DFT results

* CaO₆Ta₂ (P-31m, trigonal), helium interstitial: r2SCAN meta-GGA total magnetic moment of the cell with one extra He atom relative to the pristine cell 0.00 μB
* Al₈Ni₇Sr (P4/mmm, tetragonal), helium interstitial: r2SCAN meta-GGA total magnetic moment of the cell with one extra He atom relative to the pristine cell 0.00 μB
* CLu₃Si (Cmcm, orthorhombic), helium interstitial: r2SCAN meta-GGA total magnetic moment of the cell with one extra He atom relative to the pristine cell -0.49 μB